First-principles data

Q: What does DFT (r2SCAN) give for Co at the [1-10]-tilt Σ11 (332) symmetric grain boundary in fcc Cu (substituting for Cu, 0.83 solute atoms per nm²) (remark: the solute's site lies off the boundary plane)?
A: The shortest Co–Cu interatomic distance is 2.49 angstrom and the dilation normal to the GB plane relative to the clean GB is 0.00 angstrom.